{"compound": "GaP", "space_group": "F-43m", "system": "in the InP lattice", "method": "HSE", "calculated lowest direct band-gap energy E_dir [eV]": 0.494, "experiment": "unstrained GaP (zincblende, F-43m): smallest direct gap = 2.78 eV (300 K, at zone centre)"}
{"compound": "SrSbSe2F", "space_group": "P4/nmm", "method": "revPBE+D3(BJ)", "V/N [Å^3/atom]": 23.6}
{"compound": "Pd5B", "space_group": "I4/mmm", "system": "under uniaxial strain of -1.2% in the [110] direction", "method": "PET-OMAD-S (machine-learned potential)", "V/N [Å^3/atom]": 13.6}
{"compound": "Al2NP", "space_group": "P3m1", "system": "ε_biax = +1% in the (0001) plane", "method": "LDA", "E_strained − E_unstrained [meV atom⁻¹]": 1.892, "half-trace of the in-plane stress tensor (compression negative) [GPa]": 2.286}
{"compound": "HfWN2", "space_group": "P-6m2", "system": "+1.12% shear strain between [0001] and [11-20]", "method": "LDA", "N(E) within ~0.2 eV of EF [states/eV per atom]": 0.347, "average Fermi velocity [10⁵ m/s]": 2.802, "E_strained − E_unstrained [meV atom⁻¹]": 0.746, "τ [GPa]": 1.983}
{"compound": "SiGeO4", "space_group": "Cmmm", "method": "HSE06@PBE", "calculated bandgap energy [eV]": 4.80}
{"compound": "Mo4AlCP2", "space_group": "P-3m1", "method": "GGA-PBEsol", "remark": "doubtful: it includes the strain energy of another functional's geometry", "ΔHf [eV atom⁻¹]": -0.30}
{"compound": "TiGeO4", "space_group": "Cmmm", "system": "in the SnGeO4 lattice", "method": "HSE", "calculated lowest direct band-gap energy E_dir [eV]": 2.481}
{"compound": "LaScAl2O6", "space_group": "R3", "method": "GGA-PBEsol", "crystal density [g/cm3]": 5.348, "average nearest-neighbor distance ⟨dNN⟩ [Å]": 1.959, "a-axis lattice constant [Å]": 5.232, "c [Å]": 13.12, "average distance from the La site to its 6 nearest neighbors [Å]": 2.492}
{"compound": "Fe3Co2Ni", "space_group": "Cmmm", "system": "ε_biax = -2% in the (001) plane", "method": "GGA-PBE", "magnetization M [Bohr magnetons per atom]": 2.03}
{"compound": "Bi2SbTe3", "space_group": "P3m1", "method": "LDA", "V/N [Å^3/atom]": 32.4}
{"compound": "ZrTaTe4", "space_group": "P-3m1", "system": "under uniaxial strain of -0.75% in the [11-20] direction", "method": "LDA", "V/N [Å^3/atom]": 25.7}
{"compound": "cubic perovskite CsCdF3", "system": "ε_biax = +1% in the (111) plane", "method": "PET-OMat-S (machine-learned potential)", "E_strained − E_unstrained [meV atom⁻¹]": 0.940, "half-trace of the in-plane stress tensor (compression negative) [GPa]": 0.788}
{"compound": "wurtzite CdSe", "space_group": "P63mc", "system": "under uniaxial strain of +3% in the [11-20] direction", "method": "Stillinger-Weber (force field)", "E_strained − E_unstrained [meV atom⁻¹]": 6.053, "uniaxial tensile stress (negative in compression) [GPa]": 2.317}
{"compound": "Ta2S5", "space_group": "Pmm2", "method": "HSEsol", "calculated bandgap energy [eV]": 0.00}
{"compound": "tetragonal BiOCl", "space_group": "P4/nmm", "method": "PBE+D3(BJ)", "lowest optical-branch frequency at the BZ center (negative for an imaginary mode) [1/cm]": 69.65, "mean clamped-ion dielectric constant": 6.152, "polarization-averaged long-wavelength refractive index": 2.480, "birefringence n∥ − n⊥ relative to the optic axis": -0.275, "experiment": "refractive index = 2.15 (at 589 nm, 298 K), size of the birefringence = 0.03 (bismoclite, at 589 nm)"}
{"compound": "AlN", "space_group": "F-43m", "method": "GGA-PBE", "mean clamped-ion dielectric constant": 4.619, "experiment": "electronic permittivity = 4.2 (zinc blende)"}
{"compound": "Ga3AlN3Sb", "space_group": "P3m1", "system": "ε_biax = +2% in the (0001) plane", "method": "rev-vdW-DF2", "N(E) within ~0.2 eV of EF [states/eV per atom]": 0.124, "E_strained − E_unstrained [meV atom⁻¹]": 10.61, "half-trace of the in-plane stress tensor (compression negative) [GPa]": 5.433}
{"compound": "KMgLuN2", "space_group": "P-4m2", "system": "at a pressure of 3 GPa", "method": "GGA-PBEsol", "a-axis lattice constant [Å]": 3.970, "c [Å]": 6.018, "crystal density [g/cm3]": 4.664, "average nearest-neighbor distance ⟨dNN⟩ [Å]": 2.320, "average distance from the Lu site to its 4 nearest neighbors [Å]": 2.172}
{"compound": "WMoTe4", "space_group": "P21/m", "system": "ε_biax = -0.8% in the (001) plane", "method": "r²SCAN", "N(E) within ~0.4 eV of EF [states/eV per atom]": 0.279}
{"compound": "Hf2Sn2SeS7", "space_group": "P1", "system": "+1.5% equibiaxial strain in (001), other strain components zero", "method": "GGA-PBEsol", "remark": "doubtful: the gap is so narrow that the bands may be inverted", "average electron effective mass [mₑ]": 0.48}
{"compound": "ZrWSn2Se4S4", "space_group": "C2/m", "system": "ε_biax = +1.5% in the (100) plane", "method": "revPBE", "E_strained − E_unstrained [meV atom⁻¹]": 1.899, "half-trace of the in-plane stress tensor (compression negative) [GPa]": 0.799}
{"compound": "TaMoN", "space_group": "P4/nmm", "system": "ε_biax = -0.75% in the (110) plane", "method": "r²SCAN", "ε⊥ (normal to the (110) plane) [%]": 0.409}
{"compound": "H3InO3", "space_group": "P21/c", "method": "HSE06@PBE", "calculated lowest direct band-gap energy E_dir [eV]": 4.691, "experiment": "H3InO3 (Im-3): band gap = 5.17 eV"}